We ran DFT (r2SCAN) on orthorhombic GeIr2O5 [Cmcm] and found that its mass per unit volume is 9.12 g/cm3, its energy relative to the most stable decomposition products is 227 meV atom⁻¹, its cohesive energy per atom is 5.03 eV per atom and its density of states at the Fermi level is 0.34 per eV per atom.